Calculated properties

LaYPd5Ga2 [P4/mmm, no. 123], neutral La_Y center, pure-element reservoirs, 36-atom supercell; r²SCAN; formation energy: -0.03 eV
Ba2SrFeSn2O9 [P3m1]; GGA-PBEsol (remark: doubtful: the cell and its end members may not have kept one structure); excess enthalpy over a mechanical mixture of P-3m1 Sr3FeSn2O9 and P-3m1 Ba3FeSn2O9: 1.201 meV per atom
Ca8ZnCd3Si4 [Pm-3m]; PET-OMat-S (machine-learned potential); volume: 25.1 A^3/atom
TaPd2(010) surface [Immm, no. 71], 5.8 Å slab; r²SCAN; mean nearest-neighbour (NN) spacing: 2.741 Å; vertical distance between the film's topmost and bottommost nuclei: 3.806 Å; shortest interatomic contact: 2.702 Å
YB6 (yttrium hexaboride) [Pm-3m, no. 221], Pt_Y center, substitution level 1/4; optB88-vdW; electronic DOS in a window of about ±0.4 eV centered on the Fermi energy: 0.110 states/eV per atom
Rb2MgHF3, (100) film, about 10 Å thick ({100} on the underlying tetragonal axes), with Tl for the outermost Rb; HSEsol; IP: 5.79 eV
Pd3AuSn2Sb6 [R-3, no. 148], Cd_Pd center, substitution level 1/6; HSE; electronic DOS in a window of about ±0.4 eV centered on the Fermi energy: 0.374 states/eV per atom
MoFeIr6 [P4/mmm], neutral Fe vacancy, 32-atom cell; r²SCAN (remark: not the ground state); electronic DOS in a window of about ±0.4 eV centered on the Fermi energy: 0.746 states/eV per atom; DOS spin polarization near E_F: 13.84 %; total magnetic moment per cell: 10.93 μ_B; highest spin magnetic moment among all atomic sites: 3.329 μ_B